Simulation summary

When the point defect B_Si in zircon-type HfSiO₄ (charge state -1, D_2d symmetry) is calculated with PBEsol at r2SCAN's lattice, the mean distance from B to 4 O neighbours (for the defect's B) is 1.511 Å.